DFT results

Formula	Symmetry	Case	Theory	Remark	Result
ordered Mg0.25Zn0.75O	Amm2, no. 38	(010) slab, 7.8 Å film	AM05	-	E_vac − E_VBM 5.28 eV
AlAs2Ga2P	Imm2, no. 44	(100) slab, 4.0 Å film	PBE	-	E_surf 0.53 J m⁻²
CoNi2Al3	P4/mmm	(110) surface, 4.0 Å film	MEAM (force field)	-	E_surf 1.45 J m⁻²
CrMo3N4	P-3m1, no. 164	(10-10) slab, 7.4 Å film	PBE	doubtful	E_surf 1.99 J m⁻²
ordered W0.5Mo0.5S0.5Te1.5	Cm, no. 8	-	PBE+D3(BJ)	-	calculated E_g (direct) 0.957 eV
Co3O4	Fd-3m	C substituting for O, 6.25% C	PBE	doubtful: the cells may be in different spin or electronic states, so their differences needn't come from the stated change	total magnetization of the cell 11.98 Bohr magnetons; largest atomic spin magnetic moment 2.390 Bohr magnetons
ordered Hf0.5Zr0.5N	P4/mmm, no. 123	-	LDA	-	DOS near E_F (about ±0.2 eV) 0.299 states/eV per atom; average electron speed at the Fermi level 10.42 10⁵ m/s
ordered YSc0.5Al0.5N2	R3m, no. 160	-	PBEsol	-	bulk modulus B 192 GPa
ruthenium diboride (RuB2)	Pmmn, no. 59	(100) slab, 11.4 Å film	PBE	-	E_vac − E_F 5.03 eV
sodium bismuthate (NaBiO3)	R-3c, no. 167	-	SevenNet-l3i5+D3(BJ) (machine-learned potential)	-	single-crystal elastic constant C44 32.46 GPa; highest phonon frequency at q = 0 for the cell used in the calculation 670.8 cm^-1; isotropic Poisson ratio (VRH) 0.332; longitudinal wave velocity of the polycrystalline aggregate 4.756 km/s; v_t (polycrystal) 2.386 km/s; θ_D from the mean sound velocity 334.0 K
H-lanthanum borate	-	(010) slab, 10.3 Å film	HSE06@PBE	-	calculated E_g (direct) 6.357 eV
CCaFKO3	P-6m2, no. 187	(11-20) slab, 10.3 Å film	r2SCAN	-	E_vac − E_VBM 6.00 eV
ordered Hf0.5Zr0.5C	R-3m, no. 166	(10-10) slab, 4.7 Å film	PBEsol	-	E_surf 4.21 J m⁻²
GaIn2N3	P3m1, no. 156	point defect V_Ga^0 (site 1 of 2), 36-atom cell, from the pure elements	PBEsol+D3(BJ)	doubtful: it includes the strain energy of another functional's geometry	E_f 7.40 eV
SiSn	P3m1	(11-20) surface, 4.2 Å film, hydrogen-capped	r2SCAN	doubtful: it includes the strain energy of another functional's geometry	surface formation energy with respect to the bulk and H2 molecules 0.289 J m⁻²
In4GaAs5	Imm2	(100) surface, 6.5 Å film	PBEsol	-	CBM depth below vacuum 4.40 eV
ordered Cd0.5Zn0.5Se	R3m, no. 160	(11-20) slab, 4.1 Å film	PBEsol+D3(BJ)	-	E_surf 0.58 J m⁻²
Fe6LiSi4	R-3m, no. 166	-	LDA	doubtful: it includes the strain energy of another functional's geometry	ΔE_f -0.45 eV per atom
Cu3Au-type NaPb3	-	-	PBE	-	DOS near E_F (about ±0.2 eV) 0.503 states/eV per atom
ordered Sn0.5Ge0.5S0.25Se0.75	Pm, no. 6	point defect V_Se^0 (site 3 of 6), 32-atom cell, from the pure elements	rVV10	-	E_f 2.27 eV
ordered MoSi0.5Ge1.5	Pmc21, no. 26	point defect V_Si^0, 24-atom cell, from the pure elements	optB86b-vdW	doubtful: it includes the strain energy of another functional's geometry	E_f 2.72 eV
ordered LiZn0.25Cd0.75As	P-43m, no. 215	point defect V_As^0, 24-atom cell, from the pure elements	PW91	doubtful: it includes the strain energy of another functional's geometry	E_f 2.40 eV
PbTh	R-3m, no. 166	(11-20) slab, 8.7 Å film	PBEsol	-	E_vac − E_F 3.27 eV
KPb3	Pm-3m, no. 221	-	PBEsol	-	calculated electronic band gap 0.00 eV
ordered In0.5Ga0.5N	Pmn21, no. 31	(100) slab, 8.5 Å film	PBE	-	E_vac − E_VBM 5.43 eV
rhodium ditelluride (RhTe2)	Pnnm, no. 58	(100) slab, 8.1 Å film	PBEsol	-	E_vac − E_F 4.64 eV
TaNbW2Mo2	Amm2	(010) surface, 9.0 Å film	PBE	doubtful: it includes the strain energy of another functional's geometry	E_surf 2.74 J m⁻²
IInPTa	P3m1, no. 156	2D form, 3 layers	LDA	doubtful	E_vac − E_F 3.51 eV
AsGaIn2P2	Imm2, no. 44	-	LDA	doubtful: the result may owe much to the strain of another method's geometry	calculated E_g (direct) 0.313 eV
ordered Sn0.2Si0.1Ge0.7C	C2, no. 5	-	MACE-MPA-0 (machine-learned potential)	-	bulk modulus B 180 GPa
BrCaPSr	-	(110) thin film, about 9 Å thick (on the ordered crystal's own axes)	revPBE	-	calculated E_g (direct) 0.662 eV
Hg2SeTe	R3m	(11-20) surface, 4.5 Å film	HSEsol	-	E_vac − E_VBM 5.66 eV